Calculated properties

formula & functional & remark & result \\
\hline
amorphous aluminum yttrium silicon oxide (Al$_{0.44}$Y$_{0.29}$Si$_{0.27}$O$_{1.635}$) & r²SCAN & a learned potential made the glass & energy of formation (E$_{form}$) -3.278 eV/atom \\
amorphous Al48Zr31La21 oxynitride with 13% N & r2SCAN with HSE06's shift & a learned potential made the glass & calculated E$_{Tauc}$ 4.24 eV; n (λ = 633 nm) 2.035 \\
a-Si-Mg-Al-O (cation ratio Si:Mg:Al = 78:13:9) & r2SCAN with HSE06's shift & a learned potential made the glass & calculated E$_{Tauc}$ 6.68 eV; n (λ = 633 nm) 1.508 \\
a-Se-Ge-Te (24 at.% Ge and 22 at.% Te, balance Se) & r2SCAN+rVV10 & a learned potential made the glass & ρ 4.531 g cm⁻³; Young's modulus 15.6 GPa; mean coordination number 2.50; average nearest-neighbor bond length 2.457 Å; formation energy relative to the pure elements -0.112 eV/atom \\